Computed values

| formula | space group | system | method | remark | lowest value of q among the stable charge states [e] |
|---|---|---|---|---|---|
| zinc telluride (ZnTe) | F-43m, No. 216 | erbium dopant on a zinc site (Er_{Zn}) | HSE | this method missed its lab check | -1 |
| luzonite-type Ga0.75Al0.25As | - | ruthenium dopant on an aluminum site (Ru_{Al}), an ordered alloy | HSE | a charge may not be stable | -2 |
| ordered Ga0.25Al0.75P | P-43m, No. 215 | iridium dopant on an aluminum site (Ir_{Al}), an ordered alloy | DD-RSH-CAM | a charge may not be stable | -2 |
| yttrium aluminum garnet (YAG) | - | interstitial iron (Fe_{i}) | r2SCAN with HSE06 band edges | a lower state may be missing | -1 |